Calculations on a Mo substitutional on Zn (Mo(Zn)) in wurtzite ZnO in P6₃mc (charge +3, spin 1/2, about Cs symmetry, nucleus: Zn with 4 O at 1.95 to 2.09 Å, 3.46 Å from the atom with the most spin, mean of 2 alike) with r²SCAN on HSE06 geometries (remark: the isotropic part lacks core polarization) yield an isotropic hyperfine coupling constant of ⁶⁷Zn of 12.0 MHz and a ⁶⁷Zn anisotropic hyperfine constant b (A∥ = a + 2b) of 0.68 MHz.
Calculations on Zn on Al's site next to interstitial H in wurtzite AlN in P63mc (charge -1, spin 1/2, about Cs symmetry, nucleus: Zn with 4 N at 2.01 to 2.04 Å, part of the defect, 2.37 Å from the atom with the most spin) with PBEsol on HSE06 geometries (remark: this charge is never the stable one; the isotropic part lacks core polarization) yield an isotropic hyperfine coupling constant of ⁶⁷Zn of 5.01 MHz and a ⁶⁷Zn anisotropic hyperfine constant b (A∥ = a + 2b) of 0.38 MHz.